DFT results

DFT-HSE06 gives MgBe2S3 (P3m1) a formation enthalpy of -1.21 eV per atom.